Simulation summary

| Crystal | Case | Functional | Remark | Result |
|---|---|---|---|---|
| I-copper tungsten selenide | electrons in the conduction band | r²SCAN + spin-orbit coupling | The undoped crystal's own electrons and holes change the coefficient by 10 μV/K or more up to 10¹⁸ per cm³ at 900 K, and the second set's often at heavier doping and lower temperature too. Those values hang on the gap, and on giving electrons and holes the same relaxation time. r2SCAN usually makes a gap too narrow. HSE06 gives these bands a gap of 1.89 eV | maximum power factor divided by relaxation time at 300 K 15 ×10¹⁰ W/(m K² s); maximum power factor divided by relaxation time at 600 K 29 ×10¹⁰ W/(m K² s); maximum power factor divided by relaxation time at 900 K 32 ×10¹⁰ W/(m K² s) |
| quadruple perovskite LaMn3Cr4O12 | - | r²SCAN+U | - | average phonon frequency of the La atoms 143 cm-1; average phonon frequency of the Mn atoms 258 cm-1; average phonon frequency of the Cr atoms 325 cm-1; average phonon frequency of the O atoms 466 cm-1 |